Calculated properties

| crystal | symmetry | functional | result |
|---|---|---|---|
| SrZnOS | P63mc | r2SCAN+SOC | valence-band spin splitting Δv 0.00 meV; spin-splitting coefficient αVB 0.09 eV Å; spin-splitting energy ΔE (CB) 0.00 meV |
| ordered Rb0.5K1.5AuAs | Pm, monoclinic | r2SCAN+SOC | valence-band spin splitting Δv 0.00 meV; spin-splitting energy ΔE (CB) 0.00 meV; conduction band spin splitting parameter αc 0.25 eV Å |